Relaxed structures from a DFT study of AlH(CH3)2 adsorbed on Al-terminated θ-CuAl2(001) precovered with 9.6 Cl per nm²

They can include metastable forms and reference structures, such as a clean host or a free molecule. Learned potentials proposed many of the starting structures, and made any amorphous part.

A slab (Al65C2Cl14Cu24H7), relaxed in rev-vdW-DF2 with the first 48 atoms held:
112
Lattice="12.0884 0 0 0 12.0884 0 0 0 27.5" pbc="T T F"
Al 3.979 0.957 6
Al 10.023 0.957 6
Al 0.957 2.065 6
Al 7.001 2.065 6
Al 5.088 3.979 6
Al 11.132 3.979 6
Al 2.065 5.088 6
Al 8.11 5.088 6
Al 3.979 7.001 6
Al 10.023 7.001 6
Al 0.957 8.11 6
Al 7.001 8.11 6
Al 5.088 10.023 6
Al 11.132 10.023 6
Al 2.065 11.132 6
Al 8.11 11.132 6
Cu 0 0 7.218
Cu 6.044 0 7.218
Cu 3.022 3.022 7.218
Cu 9.066 3.022 7.218
Cu 0 6.044 7.218
Cu 6.044 6.044 7.218
Cu 3.022 9.066 7.218
Cu 9.066 9.066 7.218
Al 2.065 0.957 8.435
Al 8.11 0.957 8.435
Al 5.088 2.065 8.435
Al 11.132 2.065 8.435
Al 0.957 3.979 8.435
Al 7.001 3.979 8.435
Al 3.979 5.088 8.435
Al 10.023 5.088 8.435
Al 2.065 7.001 8.435
Al 8.11 7.001 8.435
Al 5.088 8.11 8.435
Al 11.132 8.11 8.435
Al 0.957 10.023 8.435
Al 7.001 10.023 8.435
Al 3.979 11.132 8.435
Al 10.023 11.132 8.435
Cu 0 0 9.653
Cu 6.044 0 9.653
Cu 3.022 3.022 9.653
Cu 9.066 3.022 9.653
Cu 0 6.044 9.653
Cu 6.044 6.044 9.653
Cu 3.022 9.066 9.653
Cu 9.066 9.066 9.653
Al 5.117 3.849 10.661
Al 11.232 3.894 10.722
Al 3.935 6.949 10.722
Al 5.228 9.894 10.713
Al 3.947 0.942 10.822
Al 1.015 2.038 10.817
Al 8.146 5.154 10.805
Al 11.162 10.044 10.794
Al 2.118 11.135 10.798
Al 8.1 11.138 10.826
Al 10.015 0.912 10.915
Al 7.106 1.863 10.873
Al 2.088 5.076 10.87
Al 10.052 7.08 10.868
Al 1.041 8.116 10.873
Al 7.152 7.965 11.084
Cu 5.884 5.845 12.047
Cu 3.224 9.064 12.026
Cu 5.888 11.957 12.021
Cu 0.098 0.057 12.128
Cu 9.098 2.997 12.133
Cu 3.042 2.989 12.193
Cu 0.118 6.127 12.175
Cu 9.075 9.224 12.422
Al 6.846 3.694 12.782
Al 10.043 5.166 12.821
Al 11.375 8.314 13.055
Al 11.159 2.177 13.189
Al 0.941 4.009 13.177
Al 1.246 10.115 13.165
Al 5.013 1.755 13.295
Al 4.631 7.521 13.324
Al 4.341 10.685 13.438
Al 1.672 1.384 13.517
Al 4.467 4.462 13.548
Al 7.431 10.837 13.479
Al 10.682 10.876 13.549
Al 1.051 6.636 14.385
Al 8.379 8.015 14.397
Al 8.468 2.433 14.479
Cl 9.259 5.825 14.832
Cl 6.309 7.131 14.95
Cl 2.582 10.697 14.994
Cl 8.105 0.288 15.103
Cl 3.106 7.29 15.119
Cl 5.834 10.143 15.093
Cl 4.781 1.139 15.358
Cl 1.145 4.683 15.463
Cl 10.405 2.559 15.562
H 7.483 3.17 15.648
Cl 11.131 11.164 15.627
Cl 1.514 1.545 15.655
Cl 11.901 7.81 15.73
Cl 4.654 4.402 15.895
Cl 8.721 8.861 16.334
Al 6.572 3.652 17.089
H 7.433 6.139 17.247
H 6.537 1.153 17.781
C 7.475 5.215 17.836
H 8.538 4.98 18.015
C 6.139 2.095 18.188
H 5.053 1.964 18.303
H 7.026 5.431 18.821
H 6.572 2.241 19.191

A slab (Al65C2Cl14Cu24H7), relaxed in rev-vdW-DF2 with the first 48 atoms held:
112
Lattice="12.0884 0 0 0 12.0884 0 0 0 27.5" pbc="T T F"
Al 3.979 0.957 6
Al 10.023 0.957 6
Al 0.957 2.065 6
Al 7.001 2.065 6
Al 5.088 3.979 6
Al 11.132 3.979 6
Al 2.065 5.088 6
Al 8.11 5.088 6
Al 3.979 7.001 6
Al 10.023 7.001 6
Al 0.957 8.11 6
Al 7.001 8.11 6
Al 5.088 10.023 6
Al 11.132 10.023 6
Al 2.065 11.132 6
Al 8.11 11.132 6
Cu 0 0 7.218
Cu 6.044 0 7.218
Cu 3.022 3.022 7.218
Cu 9.066 3.022 7.218
Cu 0 6.044 7.218
Cu 6.044 6.044 7.218
Cu 3.022 9.066 7.218
Cu 9.066 9.066 7.218
Al 2.065 0.957 8.435
Al 8.11 0.957 8.435
Al 5.088 2.065 8.435
Al 11.132 2.065 8.435
Al 0.957 3.979 8.435
Al 7.001 3.979 8.435
Al 3.979 5.088 8.435
Al 10.023 5.088 8.435
Al 2.065 7.001 8.435
Al 8.11 7.001 8.435
Al 5.088 8.11 8.435
Al 11.132 8.11 8.435
Al 0.957 10.023 8.435
Al 7.001 10.023 8.435
Al 3.979 11.132 8.435
Al 10.023 11.132 8.435
Cu 0 0 9.653
Cu 6.044 0 9.653
Cu 3.022 3.022 9.653
Cu 9.066 3.022 9.653
Cu 0 6.044 9.653
Cu 6.044 6.044 9.653
Cu 3.022 9.066 9.653
Cu 9.066 9.066 9.653
Al 5.117 3.849 10.661
Al 11.232 3.893 10.722
Al 3.935 6.949 10.722
Al 5.228 9.894 10.713
Al 3.948 0.942 10.822
Al 1.015 2.038 10.817
Al 8.146 5.154 10.805
Al 11.162 10.044 10.794
Al 2.118 11.135 10.798
Al 8.1 11.138 10.826
Al 10.016 0.912 10.915
Al 7.106 1.863 10.873
Al 2.088 5.076 10.87
Al 10.052 7.079 10.868
Al 1.042 8.116 10.873
Al 7.152 7.965 11.084
Cu 5.884 5.845 12.048
Cu 3.224 9.064 12.026
Cu 5.889 11.957 12.021
Cu 0.099 0.057 12.128
Cu 9.098 2.996 12.133
Cu 3.043 2.989 12.192
Cu 0.118 6.126 12.175
Cu 9.076 9.224 12.421
Al 6.847 3.694 12.782
Al 10.043 5.166 12.821
Al 11.375 8.314 13.054
Al 11.159 2.176 13.19
Al 0.942 4.009 13.177
Al 1.247 10.115 13.166
Al 5.013 1.755 13.294
Al 4.631 7.521 13.324
Al 4.34 10.685 13.437
Al 1.673 1.383 13.516
Al 4.468 4.462 13.548
Al 7.431 10.837 13.479
Al 10.682 10.876 13.549
Al 1.052 6.636 14.385
Al 8.379 8.015 14.396
Al 8.468 2.432 14.479
Cl 9.259 5.826 14.831
Cl 6.309 7.13 14.95
Cl 2.582 10.697 14.994
Cl 8.105 0.287 15.103
Cl 3.107 7.29 15.118
Cl 5.834 10.143 15.093
Cl 4.782 1.139 15.357
Cl 1.145 4.683 15.462
Cl 10.406 2.559 15.562
H 7.482 3.166 15.649
Cl 11.133 11.164 15.626
Cl 1.515 1.545 15.655
Cl 11.902 7.811 15.73
Cl 4.655 4.403 15.896
Cl 8.721 8.862 16.333
Al 6.572 3.65 17.09
H 7.449 6.132 17.243
H 6.552 1.157 17.791
C 7.483 5.21 17.835
H 8.544 4.967 18.016
C 6.135 2.094 18.188
H 5.049 1.95 18.285
H 7.035 5.433 18.818
H 6.549 2.249 19.198

A slab (Al65C2Cl14Cu24H7), relaxed in rev-vdW-DF2 with the first 48 atoms held:
112
Lattice="12.0884 0 0 0 12.0884 0 0 0 27.5" pbc="T T F"
Al 3.979 0.957 6
Al 10.023 0.957 6
Al 0.957 2.065 6
Al 7.001 2.065 6
Al 5.088 3.979 6
Al 11.132 3.979 6
Al 2.065 5.088 6
Al 8.11 5.088 6
Al 3.979 7.001 6
Al 10.023 7.001 6
Al 0.957 8.11 6
Al 7.001 8.11 6
Al 5.088 10.023 6
Al 11.132 10.023 6
Al 2.065 11.132 6
Al 8.11 11.132 6
Cu 0 0 7.218
Cu 6.044 0 7.218
Cu 3.022 3.022 7.218
Cu 9.066 3.022 7.218
Cu 0 6.044 7.218
Cu 6.044 6.044 7.218
Cu 3.022 9.066 7.218
Cu 9.066 9.066 7.218
Al 2.065 0.957 8.435
Al 8.11 0.957 8.435
Al 5.088 2.065 8.435
Al 11.132 2.065 8.435
Al 0.957 3.979 8.435
Al 7.001 3.979 8.435
Al 3.979 5.088 8.435
Al 10.023 5.088 8.435
Al 2.065 7.001 8.435
Al 8.11 7.001 8.435
Al 5.088 8.11 8.435
Al 11.132 8.11 8.435
Al 0.957 10.023 8.435
Al 7.001 10.023 8.435
Al 3.979 11.132 8.435
Al 10.023 11.132 8.435
Cu 0 0 9.653
Cu 6.044 0 9.653
Cu 3.022 3.022 9.653
Cu 9.066 3.022 9.653
Cu 0 6.044 9.653
Cu 6.044 6.044 9.653
Cu 3.022 9.066 9.653
Cu 9.066 9.066 9.653
Al 5.099 3.918 10.747
Al 11.244 3.873 10.674
Al 3.925 6.969 10.717
Al 5.236 9.893 10.721
Al 3.97 0.951 10.822
Al 1.018 2.027 10.808
Al 1.061 8.111 10.823
Al 11.156 10.039 10.768
Al 8.121 11.14 10.782
Al 2.1 11.176 10.795
Al 10.007 0.895 10.897
Al 7.023 1.957 10.9
Al 2.091 5.082 10.876
Al 8.087 5.089 10.885
Al 10.013 6.995 10.859
Al 7.13 7.949 11.101
Cu 3.181 9.238 11.997
Cu 5.922 11.946 12.011
Cu 0.063 0.028 12.141
Cu 9.047 2.921 12.138
Cu 3.034 3.003 12.156
Cu 5.924 5.93 12.185
Cu 0.138 6.1 12.157
Cu 9.103 9.079 12.399
Al 10.109 5.028 12.814
Al 11.445 8.297 12.906
Al 11.204 2.165 13.124
Al 6.902 3.77 13.072
Al 5.046 1.832 13.214
Al 0.958 4.014 13.192
Al 4.669 7.766 13.181
Al 1.257 10.138 13.247
Al 7.398 10.598 13.325
Al 1.72 1.347 13.456
Al 4.386 4.505 13.548
Al 10.649 10.772 13.523
Al 4.213 10.944 13.519
Al 8.63 1.994 14.338
Al 8.3 7.711 14.298
Al 0.914 6.721 14.503
Cl 5.732 9.465 14.788
Cl 9.609 5.815 14.86
Cl 3.142 7.209 14.886
Cl 7.983 12.034 15.108
Cl 4.73 0.666 15.155
H 7.01 6.909 15.157
Cl 2.474 10.484 15.156
Cl 1.001 4.678 15.44
Cl 10.533 2.148 15.459
Cl 1.622 1.516 15.595
Cl 7.401 3.33 15.567
Cl 11.067 10.96 15.621
Cl 4.354 4.345 15.703
Cl 0.089 7.803 16.16
Cl 8.71 8.698 16.369
Al 7.081 7.119 16.966
H 4.556 7.733 17.186
H 8.883 5.271 17.5
C 5.492 7.995 17.697
H 5.572 9.093 17.71
C 7.979 5.694 17.953
H 7.284 4.869 18.17
H 5.393 7.655 18.741
H 8.269 6.136 18.924

A slab (Al65C2Cl14Cu24H7), relaxed in rev-vdW-DF2 with the first 48 atoms held:
112
Lattice="12.0884 0 0 0 12.0884 0 0 0 27.5" pbc="T T F"
Al 3.979 0.957 6
Al 10.023 0.957 6
Al 0.957 2.065 6
Al 7.001 2.065 6
Al 5.088 3.979 6
Al 11.132 3.979 6
Al 2.065 5.088 6
Al 8.11 5.088 6
Al 3.979 7.001 6
Al 10.023 7.001 6
Al 0.957 8.11 6
Al 7.001 8.11 6
Al 5.088 10.023 6
Al 11.132 10.023 6
Al 2.065 11.132 6
Al 8.11 11.132 6
Cu 0 0 7.218
Cu 6.044 0 7.218
Cu 3.022 3.022 7.218
Cu 9.066 3.022 7.218
Cu 0 6.044 7.218
Cu 6.044 6.044 7.218
Cu 3.022 9.066 7.218
Cu 9.066 9.066 7.218
Al 2.065 0.957 8.435
Al 8.11 0.957 8.435
Al 5.088 2.065 8.435
Al 11.132 2.065 8.435
Al 0.957 3.979 8.435
Al 7.001 3.979 8.435
Al 3.979 5.088 8.435
Al 10.023 5.088 8.435
Al 2.065 7.001 8.435
Al 8.11 7.001 8.435
Al 5.088 8.11 8.435
Al 11.132 8.11 8.435
Al 0.957 10.023 8.435
Al 7.001 10.023 8.435
Al 3.979 11.132 8.435
Al 10.023 11.132 8.435
Cu 0 0 9.653
Cu 6.044 0 9.653
Cu 3.022 3.022 9.653
Cu 9.066 3.022 9.653
Cu 0 6.044 9.653
Cu 6.044 6.044 9.653
Cu 3.022 9.066 9.653
Cu 9.066 9.066 9.653
Al 11.227 3.878 10.676
Al 5.152 9.929 10.716
Al 11.224 9.997 10.712
Al 3.974 0.914 10.825
Al 1 2.025 10.802
Al 5.078 3.947 10.761
Al 3.973 7.018 10.817
Al 8.108 11.14 10.791
Al 2.087 11.153 10.804
Al 10.001 0.911 10.889
Al 7.017 1.918 10.864
Al 2.122 5.113 10.902
Al 8.103 5.103 10.861
Al 10.023 7 10.884
Al 1.08 8.07 10.907
Al 7.059 8.075 10.883
Cu 3.158 9.195 12.028
Cu 0.056 0.037 12.117
Cu 3.006 2.968 12.148
Cu 0.066 6.068 12.146
Cu 9.205 9.152 12.117
Cu 5.935 11.83 12.092
Cu 9.001 2.894 12.161
Cu 5.978 6.081 12.324
Al 6.809 3.714 12.892
Al 10.073 4.973 12.851
Al 0.858 3.931 13.135
Al 11.323 8.245 13.059
Al 4.994 1.772 13.233
Al 11.079 2.092 13.201
Al 1.162 10.087 13.176
Al 7.938 7.323 13.36
Al 7.591 10.548 13.443
Al 10.606 10.811 13.44
Al 1.64 1.359 13.484
Al 4.346 4.515 13.514
Al 4.447 7.711 13.452
Al 4.203 10.781 13.657
Al 0.833 6.471 14.405
Al 8.342 2.236 14.563
Cl 9.046 5.742 14.725
Cl 7.848 0.052 15.114
Cl 4.548 0.558 15.138
Cl 2.856 7.104 15.108
Cl 8.074 8.822 15.126
Cl 5.123 9.251 15.113
Cl 2.161 10.476 15.135
Cl 10.391 2.191 15.463
Cl 0.743 4.578 15.504
Cl 1.478 1.485 15.619
Cl 4.144 4.138 15.613
Cl 11.571 7.761 15.556
Cl 10.842 10.957 15.572
H 6.46 6.292 16.129
Cl 7.256 3.058 16.281
C 6.436 6.37 17.231
H 5.384 6.264 17.536
H 6.764 7.391 17.492
H 9.899 6.131 17.551
H 10.082 4.367 17.681
Al 7.593 5.013 18.097
C 9.554 5.24 18.098
H 9.905 5.342 19.139
H 6.938 4.047 19.19

A slab (Al64Cl14Cu24), relaxed in rev-vdW-DF2 with the first 48 atoms held:
102
Lattice="12.0884 0 0 0 12.0884 0 0 0 27.5" pbc="T T F"
Al 3.979 0.957 6
Al 10.023 0.957 6
Al 0.957 2.065 6
Al 7.001 2.065 6
Al 5.088 3.979 6
Al 11.132 3.979 6
Al 2.065 5.088 6
Al 8.11 5.088 6
Al 3.979 7.001 6
Al 10.023 7.001 6
Al 0.957 8.11 6
Al 7.001 8.11 6
Al 5.088 10.023 6
Al 11.132 10.023 6
Al 2.065 11.132 6
Al 8.11 11.132 6
Cu 0 0 7.218
Cu 6.044 0 7.218
Cu 3.022 3.022 7.218
Cu 9.066 3.022 7.218
Cu 0 6.044 7.218
Cu 6.044 6.044 7.218
Cu 3.022 9.066 7.218
Cu 9.066 9.066 7.218
Al 2.065 0.957 8.435
Al 8.11 0.957 8.435
Al 5.088 2.065 8.435
Al 11.132 2.065 8.435
Al 0.957 3.979 8.435
Al 7.001 3.979 8.435
Al 3.979 5.088 8.435
Al 10.023 5.088 8.435
Al 2.065 7.001 8.435
Al 8.11 7.001 8.435
Al 5.088 8.11 8.435
Al 11.132 8.11 8.435
Al 0.957 10.023 8.435
Al 7.001 10.023 8.435
Al 3.979 11.132 8.435
Al 10.023 11.132 8.435
Cu 0 0 9.653
Cu 6.044 0 9.653
Cu 3.022 3.022 9.653
Cu 9.066 3.022 9.653
Cu 0 6.044 9.653
Cu 6.044 6.044 9.653
Cu 3.022 9.066 9.653
Cu 9.066 9.066 9.653
Al 5.11 3.859 10.716
Al 11.234 3.914 10.735
Al 3.946 6.945 10.743
Al 5.234 9.898 10.72
Al 3.953 0.95 10.823
Al 9.995 0.875 10.826
Al 1.016 2.029 10.809
Al 8.097 5.131 10.829
Al 10.031 7.077 10.843
Al 11.177 10.02 10.773
Al 2.132 11.13 10.78
Al 8.073 11.127 10.841
Al 7.088 1.901 10.888
Al 2.091 5.079 10.904
Al 1.056 8.1 10.902
Al 7.142 7.959 11.106
Cu 3.241 9.064 12.026
Cu 5.885 11.991 12.027
Cu 0.136 0.019 12.081
Cu 9.124 3.025 12.093
Cu 5.894 5.83 12.07
Cu 3.025 2.962 12.186
Cu 0.087 6.118 12.172
Cu 9.053 9.243 12.42
Al 9.982 5.234 12.81
Al 11.217 2.115 12.987
Al 6.888 3.684 12.953
Al 11.331 8.316 13.071
Al 1.239 10.092 13.135
Al 0.919 4.001 13.221
Al 5 1.747 13.373
Al 4.639 7.523 13.358
Al 4.326 10.719 13.42
Al 1.684 1.346 13.546
Al 4.398 4.483 13.518
Al 7.426 10.873 13.495
Al 10.682 10.903 13.508
Al 8.761 2.366 14.384
Al 0.995 6.643 14.38
Al 8.267 8.058 14.401
Cl 9.172 5.923 14.794
Cl 2.551 10.796 14.949
Cl 6.226 7.156 15.043
Cl 8.093 0.318 15.086
Cl 2.994 7.391 15.091
Cl 5.807 10.187 15.083
Cl 4.752 1.179 15.438
Cl 0.937 4.718 15.478
Cl 11.795 7.884 15.636
Cl 11.096 11.269 15.577
Cl 1.381 1.609 15.654
Cl 4.361 4.471 15.66
Cl 9.589 3.007 16.233
Cl 8.678 8.95 16.303
